We ran DD-PBE0 on r2SCAN+rVV10 cells on AlN, amorphous phase (remark: a learned potential made the glass) and found that its calculated gap with tail states is 4.12 eV. When amorphous In-Ga-Zn oxide (In:Ga:Zn = 1:1:4) is calculated with G0W0 from r2SCAN (remark: a learned potential made the glass; larger cells give narrower gaps), the calculated gap with tail states is 2.82 eV. We ran HISS on In-Hf-O in the amorphous phase, cation composition In:Hf = 5:1 (remark: a learned potential made the glass; not checked against measurements; larger cells give narrower gaps) and found that its calculated gap with tail states is 3.42 eV. When Na2Si2O5, amorphous phase is calculated with HSE06 on r2SCAN+rVV10 cells (remark: a learned potential made the glass), the calculated gap with tail states is 5.36 eV. When In-Sn-O in the amorphous phase, cation composition In:Sn = 1:1 is calculated with DD-RSH-CAM (Thomas-Fermi range) (remark: a learned potential made the glass; not checked against measurements; this method's gaps are too wide, to judge by measurements on In-Ga-Zn oxides; larger cells give narrower gaps), the calculated gap with tail states is 3.49 eV. When organosilicate glass (SiCOH) with one methyl group to each Si is calculated with HSE06 on r2SCAN+rVV10 cells (remark: the glass is a bond-switching model), the calculated gap with tail states is 6.88 eV. When organosilicate glass (SiCOH) with CH2 as a quarter of its bridges is calculated with r2SCAN on r2SCAN+rVV10 cells (remark: the glass is a bond-switching model), the calculated gap with tail states is 5.60 eV. We ran HSE on In-W-O in the amorphous phase, cation composition In:W = 14:1 (remark: a learned potential made the glass; not checked against measurements; this method's gaps are too narrow, to judge by measurements on In-Ga-Zn oxides; larger cells give narrower gaps) and found that its calculated gap with tail states is 2.20 eV.